We ran r2SCAN meta-GGA on Zr₆CuAs₂ in P-62m and found that its formation energy is -0.74 eV/atom.
We ran r2SCAN meta-GGA on Ba4Bi2Cu2O9 in Pmmm and found that its formation energy is -1.79 eV/atom.
We ran r2SCAN meta-GGA on Fe₂Cr₄TeS₇ in R3m and found that its formation energy is -0.82 eV/atom.
When Ba₂ThZrO₆ in Fm-3m is calculated with HSE06 hybrid DFT, the formation energy is -3.38 eV/atom.
When La₂MnAs₂S in Cmcm is calculated with r2SCAN meta-GGA, the formation energy is -1.56 eV/atom.
We ran r2SCANh on Mg₄ZnO₅ in C2/m and found that its formation energy is -2.71 eV/atom.
When Ti₃HgB₂F₂ in P3m1 is calculated with r2SCAN+rVV10, the formation energy is -1.61 eV/atom.
We ran r2SCAN meta-GGA on Zr5GaGe3 in P63/mcm and found that its formation energy is -0.83 eV/atom.
We ran DFT (PBE) on Li₂B₂Se₅ in Cmcm and found that its formation energy is -0.50 eV/atom.
We ran r2SCAN+rVV10 on La₃PI₂ in P3m1 and found that its formation energy is -1.43 eV/atom.
We ran r2SCAN+rVV10 on NaLiBeO₂ in Pbcm and found that its formation energy is -2.19 eV/atom.
We ran HSE06 hybrid DFT on Ruddlesden–Popper K₂NiF₄ and found that its formation energy is -2.74 eV/atom.
We ran r2SCAN+rVV10 on CdSeO4 in Cmcm and found that its formation energy is -1.03 eV/atom. In experiments on CdSeO4 (phase not stated), the formation enthalpy is -151.3 kcal/mol (298 K).
We ran r2SCAN+U on K2BaMnRu2O9 in R-3m and found that its formation energy is -1.84 eV/atom.
When 3R-Nb₂CS₂ is calculated with r2SCAN+rVV10, the formation energy is -1.05 eV/atom.
We ran r2SCAN+rVV10 on CaCu3O4 in Cmmm and found that its formation energy is -1.37 eV/atom.
When LuRhGe in Pnma is calculated with DFT (PBEsol), the formation energy is -1.01 eV/atom.
We ran HSE06 hybrid DFT on NiFeVO4 in Imma and found that its formation energy is -2.10 eV/atom.
When Ra₂SbSe in C2/m is calculated with r2SCAN meta-GGA, the formation energy is -1.61 eV/atom.
We ran r2SCAN+U on Co₄B₆O₁₃ in I-43m and found that its formation energy is -2.24 eV/atom.
We ran r2SCAN meta-GGA on Ta₂TcRh in Fm-3m and found that its formation energy is -0.40 eV/atom.
When Tl2ZnBr4 in P42/nnm is calculated with r2SCAN+rVV10, the formation energy is -0.96 eV/atom.
We ran r2SCAN meta-GGA on CaMn₂PN₄ in I-42m and found that its formation energy is -0.88 eV/atom.
We ran r2SCAN meta-GGA on ZrCo₃B₂ in P6/mmm and found that its formation energy is -0.47 eV/atom.